DFT results

crystal	space group	theory	mass density [g cm⁻³]	decomposition energy (negative if stable) [meV atom⁻¹]	atomisation energy per atom [eV/atom]	density of states at the Fermi level [per eV per atom]
AuSe3	No. 2	r2SCAN+rVV10	7.65	41	2.96	0.18